Simulation summary

- a-InGaZnO4 (low density, 5.53 g/cc), In atom (neighbours O at 2.09, 2.10, 2.17, 2.21, 2.32 and 2.40 Å; nearest metal Zn at 3.06 Å; 7.09 Å from the defect) at an O vacancy holding one H (charge 0; as H on metal; the missing O was bonded to 1 In, 2 Ga and 1 Zn; nearest metals Ga at 1.8 Å, In at 2.5 Å, Ga at 2.6 Å, Zn at 2.6 Å and Zn at 3.3 Å): LAK on r²SCAN geometries (remark: a learned potential made the glass; it may ionize in a larger cell; this form is never the stable one in HSE06) s contribution to the local spin moment in the PAW sphere 0.002 electrons, p component of the local spin magnetization in the PAW sphere 0.000 electrons, n_d↑ − n_d↓ in the atom's PAW sphere 0.000 electrons
- H-covered AlN(0001)-2×2 with N adatoms, reaction GaH(g) → GaH* (adsorption of a growth species), 1.00 nm² cell: rev-vdW-DF2//r²SCAN+rVV10 (remark: not checked against measurements; a bond of the slab itself opens) E_ads (negative for exothermic adsorption) -1.67 eV
- gas-phase dissociation SiF3(dmae) → SiF2(dmae) + F, dmae: 2-dimethylaminoethoxo: r²SCAN-D4//ωB97X-D3(BJ) (remark: not checked against measurements) bond dissociation energy (BDE) at 0 K 6.66 eV
- EtNH2 adsorbed on hydroxylated monoclinic ZrO2(-111), with 4.5 bridging OH per nm², molecularly adsorbed at 0.75 per nm²: ωB97M-V//r²SCAN+rVV10 (remark: not checked against measurements) E_ads (negative for stable adsorption) -1.41 eV
- SiH4(a) + Cl(a) → SiH3(a) + HCl(a) reaction on the Si-terminated (10-11) slab of hexagonal MoSi2: r²SCAN+rVV10//rev-vdW-DF2 (remark: not checked against measurements) energy change of the surface reaction, each species adsorbed on its own 0.50 eV
- amorphous SiO2 with 4.1×10¹⁴ OH/cm², isopropoxodimethylaluminium adsorbed on a full inhibitor layer of (dimethylamino)trimethylsilane (bound by SiMe3(NMe2) + H* → SiC3H9* + C2H7N; 2.8 per nm²), less one molecule per cell,, in-plane cell area 1.45 nm², pressure of the gas 10 Pa: transition-state theory on HSE06-D3(BJ)//r²SCAN+rVV10 (remark: not checked against measurements; one patch of a glass that a learned potential made; the slab has a lower form; with estimated vibrations) lg θ_eq for molecular adsorption at 250 °C, with no reactions considered -5.2
- isolated neutral P–Cr atom pair, lowest electronic state found, head-on collision, vs. center-of-mass energy: scalar-relativistic LDA (remark: not checked against measurements) distance of closest approach r_0 at E = 1000 eV 0.4525 Å, distance of closest approach r_0 at E = 3000 eV 0.2981 Å
- sapphire (alumina), Hg-on-Al substitution, charge state -1: DFT (r2SCAN) average Bader charge of 3 O atoms 4.2 Å from the defect center -1.66 e, Bader atomic charge at a single O site (distance to defect centre: 4.3 Å) -1.67 e
- amorphous CaMgSi2O6, reaction Ca-O + H2O → Ca-OH + H-O of one molecule with one Ca-O bond, at one 2.45 Å bond picked for a low transition state and for a low product, with the attacked Ca bonded to 5 O, and the leaving O to 1 Si, 1 Mg and 1 Ca at angles of 98° and 137° to the bond: PBE0-D3(BJ) on r²SCAN+rVV10 geometries (remark: not checked against measurements; a learned potential made the glass; other bonds change too; the search is unsure in glasses with a metal) relative energy ΔE of the reactant complex (free gas + empty glass = 0) -0.78 eV
- SiF2N(CH3)2 adsorbed on Si-terminated MnP-type RhSi(011) (axes b < a < c): rev-vdW-DF2 shortest N–Si bond length between adsorbate and surface 1.95 Å, shortest Si–Rh bond length between adsorbate and surface 2.28 Å, nearest-neighbor distance from adsorbate Si to surface Si 2.76 Å, C–N bond distance in the adsorbate 1.49 Å, N–Si bond distance in the adsorbate 1.89 Å, Si–F bond distance in the adsorbate 1.62 Å
- reaction Al(EtCp)(CH3)* → Al(EtCp)* + CH3* on Al-terminated RuAl(100): harmonic transition-state theory on rev-vdW-DF2 (remark: this method missed its lab check on barriers) log10 k_fwd (s⁻¹) at 200 °C -0.9, log10 k_fwd (s⁻¹) at 300 °C 1.6, log10 k_fwd (s⁻¹) at 400 °C 3.3, base-10 logarithm of the per-site reverse rate constant in s⁻¹ at 300 °C and unit coverages 4.8
- monoclinic hafnium oxide in #14, C-on-O substitution, O site in a shell of 4 Hf, mean radius 2.20 Å, charge states +1 and 0 with net moments of 1 μB and 0 μB respectively, the +1 state being metastable: HISS (remark: one charge is never the lowest (negative U); such values missed their lab check) vertical emission energy for recombination of a conduction band electron with the defect in charge state +1 1.83 eV, optical ionization energy (vertical) for electron detrapping from charge 0 4.40 eV